Simulation summary

Formula	System	Functional	Remark	Theoretical intrinsic coercivity from the steepest slope of the polarization-reversal path, forward [MV/cm]	Intrinsic Ec from the steepest slope of the path (backward) [MV/cm]
cation-codoped polar orthorhombic Hf0.5Zr0.5O2 containing Ga (12.5% of cation sites) and Nb (12.5% of cation sites)	stress-free, one quasi-random Hf12Zr12Ga4Nb4O64 cell, uniform polarization reversal with the polar and spacer layers swapping roles	r2SCAN+rVV10	this method missed its lab check; another path to the same state is lower; real films switch at far lower fields	6.0	5.6
o-HfO2 (Pca2₁, polar)	(101) film at +1% biaxial strain, uniform polarization reversal with oxygen crossing the cation planes, through Pbcm	r2SCAN+rVV10	this method missed its lab check; real films switch at far lower fields	18.7	18.7
wurtzite AlN in which Zn replaces 8.33% of the cations and O replaces 8.33% of the anions	stress-free, one quasi-random Al44Zn4N44O4 cell, uniform polarization reversal through the layered hexagonal structure	DFT (r2SCAN)	the same calculation in r2SCAN+rVV10 missed its lab check; real films switch at far lower fields	31.8	30.6
Pca2₁ HfO2 with 6.25% Nb on cation sites and 3.12% N on anion sites	stress-free, one quasi-random Hf30Nb2O62N2 cell, uniform polarization reversal with the polar and spacer layers swapping roles	DFT (PBEsol)	the same calculation in r2SCAN+rVV10 missed its lab check; real films switch at far lower fields	14.3	14.5
layer-ordered wurtzite AlN with Sc on 16.7% of cation sites, filling one basal plane after the next adjacent one	stress-free, Al40Sc8N48 cell, uniform polarization reversal through the layered hexagonal structure	DFT (LDA)	the same calculation in r2SCAN+rVV10 missed its lab check; real films switch at far lower fields	20.3	20.3
polar orthorhombic (Pca21) ZrO2 with Gd on 6.25% of the cation sites and compensating vacancies on 1.56% of the O sites	(111) film at +2% biaxial strain, one quasi-random Zr30Gd2O63 cell, uniform polarization reversal with oxygen crossing the cation planes, through Pbcm	DFT (LDA)	the same calculation in r2SCAN+rVV10 missed its lab check; real films switch at far lower fields	17.2	17.1
polar orthorhombic (Pca21) Hf0.5Zr0.5O2 with Sc on 6.25% of the cation sites and compensating vacancies on 1.56% of the O sites	(001) film at +1% biaxial strain, one quasi-random Hf15Zr15Sc2O63 cell, uniform polarization reversal through the tetragonal structure	r2SCAN+rVV10	this method missed its lab check; real films switch at far lower fields	11.0	10.6
polar orthorhombic Hf0.5Zr0.5O2 containing Sn on 6.25% of cation sites and uncompensated V_O on 1.56% of O sites	stress-free, one quasi-random Hf15Zr15Sn2O63 cell, uniform polarization reversal with oxygen crossing the cation planes, through Pbcm	DFT (r2SCAN)	the same calculation in r2SCAN+rVV10 missed its lab check; real films switch at far lower fields	14.9	15.6
wurtzite Al0.67Sc0.33N with B on 12.5% of the cation sites	stress-free, one quasi-random Al26Sc16B6N48 cell, uniform polarization reversal through the layered hexagonal structure	DFT (PBEsol)	the same calculation in r2SCAN+rVV10 missed its lab check; real films switch at far lower fields	28.5	26.6
polar Pca2₁ phase of ZrO2 with 6.25 cat.% La and compensating vacancies on 1.56% of O sites, the La filling adjacent cation planes perpendicular to b in turn	stress-free, Zr30La2O63 cell, uniform polarization reversal with oxygen crossing the cation planes, through Pbcm	r2SCAN+rVV10	this method missed its lab check; real films switch at far lower fields	15.3	15.3
polar orthorhombic (Pca21) Hf0.5Zr0.5O2 with Ca on 6.25% of the cation sites and W on 6.25% of the cation sites	stress-free, one quasi-random Hf14Zr14Ca2W2O64 cell, uniform polarization reversal with the polar and spacer layers swapping roles	DFT (PBEsol)	the same calculation in r2SCAN+rVV10 missed its lab check; real films switch at far lower fields	9.0	11.0
cation-codoped polar orthorhombic ZrO2 containing In (12.5% of cation sites) and Ta (12.5% of cation sites)	stress-free, one quasi-random Zr24In4Ta4O64 cell, uniform polarization reversal with oxygen crossing the cation planes, through Pbcm	r2SCAN+rVV10	this method missed its lab check; real films switch at far lower fields	15.6	13.9
Ca-doped polar orthorhombic Hf0.5Zr0.5O2 (Pca2₁) with Ca on 3.12% of cation sites and charge-compensating vacancies on 1.56% of O sites	(111) film at +2% biaxial strain, one quasi-random Zr16Hf15CaO63 cell, uniform polarization reversal with oxygen crossing the cation planes, through Pbcm	DFT (PBEsol)	the same calculation in r2SCAN+rVV10 missed its lab check; real films switch at far lower fields	18.3	16.9
Cd-doped polar orthorhombic ZrO2 (Pca2₁) with Cd on 3.12% of cation sites and charge-compensating vacancies on 1.56% of O sites	stress-free, one quasi-random Zr31CdO63 cell, uniform polarization reversal with the polar and spacer layers swapping roles	DFT (LDA)	the same calculation in r2SCAN+rVV10 missed its lab check; real films switch at far lower fields	8.8	7.4
Ba-doped polar orthorhombic HfO2 (Pca2₁) with Ba on 3.12% of cation sites and charge-compensating vacancies on 1.56% of O sites	(001) film at +1% biaxial strain, one quasi-random Hf31BaO63 cell, uniform polarization reversal with the polar and spacer layers swapping roles	r2SCAN+rVV10	this method missed its lab check; real films switch at far lower fields	16.6	9.9
polar orthorhombic (Pca21) HfO2 with Sc on 3.12% of the cation sites and Ta on 3.12% of the cation sites	stress-free, one quasi-random Hf30ScTaO64 cell, uniform polarization reversal through the tetragonal structure	DFT (r2SCAN)	the same calculation in r2SCAN+rVV10 missed its lab check; real films switch at far lower fields	21.7	19.8